{"compound": "substitutional N on an O site near the amorphous Al2O3/amorphous InGaZnO4 interface", "system": "2.7 Å from interface 1 on the amorphous Al2O3 side", "method": "HISS", "remark": "one site in one model; a metastable level in HSE06; includes a wider rearrangement of the stack; an unsure charge correction; its depth differs with its charge; the same calculation in HSE06 missed its lab check", "transition level above valence band of amorphous InGaZnO4 (+4/+3) [eV]": 3.22}
{"compound": "wurtzite Al0.75Sc0.25N with Ca on 8.33% of the cation sites and Zr on 8.33% of the cation sites", "system": "stress-free, one quasi-random Al28Sc12Zr4Ca4N48 cell, uniform polarization reversal through the layered hexagonal structure", "method": "r2SCAN+rVV10", "mean travel of the anions relative to the cations [Å]": 1.004, "effective charge of an anion over its travel [e]": -3.05}
{"compound": "a-InGaZnO (In:Ga:Zn = 2:1:3)", "system": "24 In atoms, defect-free quenched configuration #7", "method": "HSE06 on r2SCAN geometries", "remark": "such values missed their lab check, which had only other elements; a learned potential made the glass", "mean size of the quadrupole coupling C_Q of ¹¹⁵In (over all) [MHz]": 218, "mean size of the quadrupole coupling C_Q of ¹¹⁵In (over the 13 bonded to 5 O) [MHz]": 236, "mean size of the quadrupole coupling C_Q of ¹¹⁵In (over the 11 bonded to 6 O) [MHz]": 197}
{"compound": "amorphous In-Ga oxide (In:Ga = 1:1)", "system": "O atom (bonded to 2 In and 2 Ga; 2.33 Å from the defect) at interstitial H (charge +1; as a hydroxyl; nearest metals Ga at 2.5 Å, In at 2.7 Å, In at 2.7 Å, Ga at 2.8 Å and In at 3.1 Å)", "method": "LAK on r2SCAN geometries", "remark": "such values missed their lab check; a learned potential made the glass", "quadrupole coupling C_Q of ¹⁷O [MHz]": 2.42}
{"compound": "gaseous W(CO)4(NMe3)", "system": "name: tetracarbonyl(trimethylamine)tungsten", "method": "G0W0@ωB97X-D3(BJ)//ωB97X-D3(BJ)", "remark": "not checked against measurements", "binding energy of occupied level 7 (counted from the highest, with levels of like energy grouped) [eV]": 14.2, "binding energy of occupied level 8 (counted from the highest, with levels of like energy grouped) [eV]": 14.4, "binding energy of occupied level 9 (counted from the highest, with levels of like energy grouped) [eV]": 14.7, "binding energy of occupied level 10 (counted from the highest, with levels of like energy grouped) [eV]": 15.0, "binding energy of occupied level 11 (counted from the highest, with levels of like energy grouped) [eV]": 15.1, "binding energy of occupied level 12 (counted from the highest, with levels of like energy grouped) [eV]": 15.2}
{"compound": "orthorhombic (Pca2_1) Hf0.5Zr0.5O2(001) ferroelectric capacitor with Ti-terminated TiN(111) electrodes at zero bias", "system": "8 cation planes thick, ordered alloy, rock-salt TiN strained to fit the film, abrupt single-domain model, polarization counted from cubic fluorite, with Y in place of all the outermost cations and 1/2 O removed for each outermost cation at its top interface, polarized away from the top interface", "method": "LDA on r2SCAN+rVV10 geometries", "remark": "not checked against measurements; the film became distorted at an interface; the reference film became distorted at an interface", "shift of the top interface's electron barrier from the stoichiometric interface's [eV]": 0.81}
{"compound": "(10-10) surface of ruthenium carrying 6.5 Cl per nm² on the terrace", "system": "etch step *RuCl3 + *Cl → RuCl4(g) (the Ru is an adatom, and takes Cl from the terrace), cell area 0.92 nm²", "method": "r2SCAN+rVV10", "remark": "not checked against measurements; r2SCAN+rVV10's magnetism here may be an artefact", "reaction energy (to the adsorbed products, before desorption) [eV]": 0.11}
{"compound": "HfZrO4", "space_group": "Pc", "system": "Ta on Hf's site next to a vacancy of O, an ordered alloy, in its lowest form at each charge", "method": "HSE", "remark": "not checked against measurements", "change in formation energy at a hydrostatic volume change of -1.5% (charge +3, Fermi level at the valence band top) [meV]": -4, "change in formation energy at a hydrostatic volume change of +1.5% (charge +3, Fermi level at the valence band top) [meV]": -20, "change in formation energy at -2% biaxial strain in the (001) plane (charge +3, Fermi level at the valence band top) [meV]": 112, "change in formation energy at +2% biaxial strain in the (001) plane (charge +3, Fermi level at the valence band top) [meV]": -225, "change in formation energy at -1% strain under uniaxial stress along [100] (charge +3, Fermi level at the valence band top) [meV]": 60, "change in formation energy at +1% strain under uniaxial stress along [100] (charge +3, Fermi level at the valence band top) [meV]": -78}